## AlGaO₃ in R3̄, (112̄0) surface, film thickness 7.4 Å
r2SCAN meta-GGA results
surface formation energy: 1.9 J m-2

## PdSeS in P21/c
HSE06 hybrid DFT results
calculated widest band gap in the vicinity of the Fermi level: 0.707 eV
calculated electronic gap between occupied and empty levels: 0.707 eV
experiment: PdSeS (PdS2 type): band gap = 0.65 eV

## GeTiO₃ in R3̄
GGA-PBEsol results
ε(0): 28

## Zn₂CdSeTe₂ in P3m1, (112̄0) surface, film thickness 8.5 Å
GGA-PBEsol results
electron affinity: 3.8 eV

## zincblende CdS in F4̄3m, (110) surface, film thickness 4.2 Å
MACE-MPA-0 (machine-learned potential) results
surface formation energy: 0.3 J m-2

## Pd₅Co₂Fe in Pm
EAM (force field) results
shear modulus (VRH average): 57.42 GPa
Young's modulus (Voigt–Reuss–Hill average): 156.8 GPa
max. Γ phonon freq. (computed cell): 249.1 1/cm

## laitakarite (Bi₄Se₃) in R3̄m, neutral point defect Se_Bi (next to 6 Se), supercell of 28 atoms, under selenium-rich conditions
r2SCAN+rVV10 results
remark: doubtful: it includes the strain energy of another functional's geometry
E_f: 1.2 eV

## PbGe in F4̄3m
GGA-PBE results
electronic density of states near the Fermi level (within about 0.2 eV): 0.196 states/eV per atom
mean Fermi speed: 7.947 10⁵ m/s

## IrWO₄ in Cmmm, (100) surface, film thickness 6.5 Å
r2SCAN meta-GGA results
electronic density of states near the Fermi level (within about 0.2 eV): 0.514 states/eV per atom

## Al₃YN₄ in C2/m, (100) surface, film thickness 19.8 Å
HSE06@PBE results
calculated minimum direct band gap: 2.212 eV

## phenacite-type Ge₃N₄, (0001) surface, film thickness 4.7 Å
HSE06@PBE results
electron affinity: 5.6 eV

## IrCoSi2 in P21
GGA-PBEsol results
ΔHf: -0.7 eV/atom